Simulation summary

According to transition-state theory on HSE06-D3(BJ)//r2SCAN+rVV10 with a ωB97M-V cluster correction, the reaction Zn-O-H* + LaCp3 → Zn-O-La(C5H5)2* + CpH (next cycle's ligand exchange; following O-H* + ZnMe2 → O-ZnMe* + CH4 and then O-ZnMe* + H2O → O-Zn(OH)* + CH4; the grafted Zn is bonded to one O and one OH of the surface) on α-cristobalite SiO2(101) at a hydroxyl coverage of 4.9 nm⁻² (one OH per silanol Si) (in-plane supercell area of 1.63 nm²) (remark: r2SCAN+rVV10 missed its lab check on barriers; other bonds change too) has a base-10 logarithm of the forward reaction rate constant (s⁻¹) from the adsorbed complex at 100 °C of 7.4, a base-10 logarithm of the forward reaction rate constant (s⁻¹) from the adsorbed complex at 200 °C of 8.6, a base-10 logarithm of the forward reaction rate constant (s⁻¹) from the adsorbed complex at 300 °C of 9.4 and a base-10 logarithm of the forward reaction rate constant (s⁻¹) from the adsorbed complex at 400 °C of 9.9.